Ag2AlAsS4 (#1), As-site Zn (Zn_As), 1 in 4
functional: GGA-PBEsol
calculated largest eigenvalue gap in the neighborhood of the Fermi level: 1.178 eV
calculated energy gap between occupied and unoccupied states: 0.000 eV

Ba2ScO4 (#139)
functional: GGA-PBEsol
elastic stiffness c33: 172.2 GPa
elastic stiffness c44: 40.49 GPa
Hill-averaged Poisson ratio: 0.290
polycrystalline longitudinal sound velocity: 5.425 km s⁻¹
polycrystalline transverse sound velocity: 2.949 km s⁻¹
θD from the mean sound velocity: 388.1 K

HfCoAs (#62)
functional: optB86b-vdW
mean density of states in a window of roughly ±0.4 eV centred on EF: 0.446 states/eV per atom

CdBr2, Cd-site Tl (Tl_Cd) in a sheet, 1 in 12
functional: r²SCAN
electron affinity: 6.01 eV

Y6AuAg5 (P2/m), Hg substituting for Au, 1 in 4
functional: GGA-PBEsol
mean density of states in a window of roughly ±0.4 eV centred on EF: 0.778 states/eV per atom

Sr3ZrFe2O9 (#164), Fe-site Mn (Mn_Fe), 1 in 6
functional: r2SCAN+rVV10
mean density of states in a window of roughly ±0.4 eV centred on EF: 0.072 states/eV per atom
spin polarization around the Fermi energy: 65.01 %
net μ_spin per cell: 23 μ_B
max. atomic spin moment ms: 3.580 μ_B

InBi4Te7 (#164), Bi-site W (W_Bi) (site 1 of 2), 25% W
functional: WC
mean density of states in a window of roughly ±0.4 eV centred on EF: 0.461 states/eV per atom

Sc2Zr3C4(110) (#12), 12.5 Å film
functional: vdW-DF2
work function: 3.28 eV